A sheet of SnO2 was studied in HSE06@PBE, where its ionisation energy equals 9.7 eV.
A sheet of In2SeS was studied in hybrid DFT (HSE06) (remark: doubtful), where its ionisation energy equals 6.6 eV.
Within DFT (PBEsol), a 2D form of ZrPI (in-plane ε<sub>xx</sub> = ε<sub>yy</sub> = +3%) (remark: doubtful) is found to have an ionisation energy of 6.6 eV.
A 2D form of AuCl was studied in revPBE+D3(BJ), where its ionisation energy equals 5.7 eV.
A 2D form of MoSe<sub>2</sub> (uniaxially strained in-plane by -1.2%, normal to a shortest lattice vector) was studied in DFT (PBE), where its ionisation energy equals 5.3 eV.
Within PW91, a 2D form of HfZrO<sub>4</sub> (uniaxially strained in-plane by +1%, normal to a shortest lattice vector) is found to have an ionisation energy of 8.1 eV.
Within DFT (LDA), a 2D form of Pt<sub>3</sub>TeS<sub>2</sub>Se<sub>3</sub> (in-plane ε<sub>xx</sub> = ε<sub>yy</sub> = +1%) is found to have an ionisation energy of 5.9 eV.
Within WC, a 2D form of Cd<sub>2</sub>SSe (at the lattice parameters of Sn<sub>2</sub>SSe) is found to have an ionisation energy of 5.4 eV.